First-principles data

## InAl7N8 in Cm, No. 8, titanium dopant on an aluminum site, an ordered alloy, on the 4b site with 4 N neighbours at a mean 1.90 Å
DD-RSH-CAM results
dNN(Ti–N) at q = +1: 1.89 Å
displacement of Ti from the lattice site in charge state +1: 0.03 Å
dNN(Ti–N) at q = 0: 1.98 Å
displacement of Ti from the lattice site in charge state 0: 0.07 Å
dNN(Ti–N) at q = -1: 2.11 Å
displacement of Ti from the lattice site in charge state -1: 0.13 Å

## h-BN in P6_3/mmc, No. 194, titanium dopant on a boron site
DD-RSH-CAM results
dNN(Ti–N) at q = +1: 1.79 Å
displacement of Ti from the lattice site in charge state +1: 0.94 Å
dNN(Ti–N) at q = 0: 1.88 Å
displacement of Ti from the lattice site in charge state 0: 1.07 Å
dNN(Ti–N) at q = -1: 1.94 Å
displacement of Ti from the lattice site in charge state -1: 1.22 Å

## GaAl7N8 in Cm, Ti on Al's site, an ordered alloy, on the 4b site with 4 N neighbours at a mean 1.89 Å
DD-RSH-CAM results
dNN(Ti–N) at q = +1: 1.90 Å
displacement of Ti from the lattice site in charge state +1: 0.03 Å
dNN(Ti–N) at q = 0: 1.96 Å
displacement of Ti from the lattice site in charge state 0: 0.09 Å
dNN(Ti–N) at q = -1: 2.08 Å
displacement of Ti from the lattice site in charge state -1: 0.14 Å

## Al7BN8 in Cm, No. 8, titanium dopant on an aluminum site, an ordered alloy, on the 4b site with 4 N neighbours at a mean 1.90 Å
DD-RSH-CAM results
dNN(Ti–N) at q = +1: 1.87 Å
displacement of Ti from the lattice site in charge state +1: 0.07 Å
dNN(Ti–N) at q = 0: 1.96 Å
displacement of Ti from the lattice site in charge state 0: 0.08 Å
dNN(Ti–N) at q = -1: 2.01 Å
displacement of Ti from the lattice site in charge state -1: 0.24 Å

## Ta3N5 in Cmcm, No. 63, titanium interstitial defect
hybrid DFT (HSE06) results
remark: this charge state isn't settled
dNN(Ti–N) at q = +4: 2.08 Å
dNN(Ti–N) at q = +3: 2.21 Å
dNN(Ti–N) at q = +2: 2.23 Å

## w-AlN, titanium dopant on an aluminum site
DFT (r2SCAN) results
dNN(Ti–N) at q = +1: 1.92 Å
displacement of Ti from the lattice site in charge state +1: 0.04 Å
dNN(Ti–N) at q = 0: 1.96 Å
displacement of Ti from the lattice site in charge state 0: 0.12 Å
dNN(Ti–N) at q = -1: 2.07 Å
displacement of Ti from the lattice site in charge state -1: 0.26 Å

## ScAl7N8 in Cm, No. 8, titanium interstitial defect, an ordered alloy
DD-RSH-CAM results
dNN(Ti–N) at q = +4: 1.83 Å
dNN(Ti–N) at q = +3: 1.90 Å
dNN(Ti–N) at q = +2: 2.10 Å
dNN(Ti–N) at q = +1: 2.21 Å
dNN(Ti–N) at q = 0: 2.18 Å
dNN(Ti–N) at q = -3: 2.00 Å